Computed values

formula  space group  system  method  result
VCu5Al2  Pmmm  neutral Al-on-Cu antisite (next to 4 Al, 2 Cu and 2 V), 32-atom cell  r²SCAN  DOS within ~0.4 eV of E$_{F}$ 0.315 states/eV per atom; net spin magnetic moment per cell 0.000 Bohr magnetons; largest local spin magnetic moment μ$_{spin}$ 1.968 Bohr magnetons
orthorhombic TaNi$_{2}$Si$_{2}$  Fmmm  -  SG4  DOS within ~0.4 eV of E$_{F}$ 0.508 states/eV per atom
monoclinic Ca$_{4}$Au$_{5}$Si$_{3}$  Cm  neutral V$_{Ca}$ defect (next to 6 Au, 4 Ca and 6 Si), 36 atoms/cell  HSE06  DOS within ~0.4 eV of E$_{F}$ 0.273 states/eV per atom
tetragonal HfZr$_{2}$C$_{3}$  I4/mmm  -  HSE06  DOS within ~0.4 eV of E$_{F}$ 0.102 states/eV per atom